With HSE06, we obtain for Rb2LiGaF6 (Fm-3m) (lattice fixed to that of K2LiGaF6) a theoretical band gap of 9.11 eV.